Calculated properties

Zr4PdNi (space group No. 97) by DFT (PBEsol) -> density of states N(E) averaged over approximately EF ± 0.2 eV 1.111 states/eV per atom, GH 22.02 GPa, polycrystalline Young's modulus (Hill) 62.60 GPa, stiffness matrix element C11 178.8 GPa, stiffness matrix element C12 134.0 GPa, stiffness matrix element C13 96.15 GPa
Rh4AuIn3 (space group No. 123) by r2SCAN+rVV10 -> density of states N(E) averaged over approximately EF ± 0.2 eV 0.511 states/eV per atom
orthorhombic Cu2GeSe3 (space group No. 44) by DFT (PBEsol) -> density of states N(E) averaged over approximately EF ± 0.2 eV 0.153 states/eV per atom
NiAs-type IrSn (space group P63/mmc) by LDA (VWN) -> density of states N(E) averaged over approximately EF ± 0.2 eV 0.400 states/eV per atom, ⟨vF⟩ 7.608 10⁵ m/s
AuAg (space group No. 141), Fddd symmetry before relaxation by LDA (VWN) -> density of states N(E) averaged over approximately EF ± 0.2 eV 0.267 states/eV per atom, ⟨vF⟩ 11.97 10⁵ m/s, relative energy E_rel (reference: I41/amd structure) 0.000 meV atom⁻¹
1T-ZrTe2 (space group P-3m1), +1.6% uniaxial strain along [1-100] by r2SCAN+D3(BJ) -> density of states N(E) averaged over approximately EF ± 0.2 eV 0.213 states/eV per atom, ⟨vF⟩ 3.683 10⁵ m/s, strain energy per atom 1.671 meV atom⁻¹, uniaxial stress σ (positive in tension) 1.095 GPa
AlYCu2 (space group No. 225), constrained to the AlYAg2 lattice by DFT (PBEsol) -> density of states N(E) averaged over approximately EF ± 0.2 eV 0.454 states/eV per atom, ⟨vF⟩ 6.010 10⁵ m/s, stiffness matrix element C11 74.86 GPa, stiffness matrix element C12 31.23 GPa, stiffness matrix element C44 -28.95 GPa
Cu7Cd (space group Fm-3m), +1.5% uniaxial strain along [001] by hybrid DFT (HSE06) -> density of states N(E) averaged over approximately EF ± 0.2 eV 0.233 states/eV per atom